Simulation summary

LaTa6Sn6 (P6/mmm), neutral Ta vacancy, 26-atom cell by r2SCAN => mean radial shift ⟨Δr⟩ of the defect's first neighbours (negative if inward) -0.039 Å, largest atomic shift in the host crystal 0.106 Å
TeSO4 (Cc), neutral oxygen vacancy defect (site 1 of 4), 24-atom cell by HSE06 (remark: doubtful: a label or description may not fit the structure that was computed) => mean radial shift ⟨Δr⟩ of the defect's first neighbours (negative if inward) -0.529 Å
ZrGaSe (P4/nmm), neutral selenium-on-gallium antisite, 24-atom cell by r2SCAN => mean radial shift ⟨Δr⟩ of the defect's first neighbours (negative if inward) 0.080 Å, largest atomic shift in the host crystal 0.080 Å
AuCu2In (I-4m2), neutral indium vacancy defect, 36-atom cell by r2SCAN => mean radial shift ⟨Δr⟩ of the defect's first neighbours (negative if inward) -0.107 Å, largest atomic shift in the host crystal 0.168 Å